First-principles data

[r2SCAN+rVV10] polar orthorhombic (Pca21) HfO2 with Ho on 6.25% of the cation sites and compensating vacancies on 1.56% of the O sites, stress-free, one quasi-random Hf30Ho2O63 cell: Z*(Ho), mean = 3.94 e, Z*(Hf), mean = 5.17 e, Z*(O), mean = -2.59 e